Computed values

compound; space group; system; theory; remark; surface energy [J m-2]
Y₂RhNiAl(1 0 0); Imm2; 4.1 Å film; r2SCAN meta-GGA; -; 1.4
Ca₃W₂N₆(1 0 1); I4/mmm; 7.6 Å film; DFT-LDA; doubtful: it includes the strain energy of another functional's geometry; 1.4